DFT results

PBE run on VPtPd2Si4 (space group Pm) finished: ⟨d_NN⟩ (V site, 6-fold coordination) = 2.481 Å